DFT-r2SCAN run on TiNbRe2 (space group Fm-3m, #225) finished: modulus of rigidity (G) = 119 GPa, tensile modulus = 309 GPa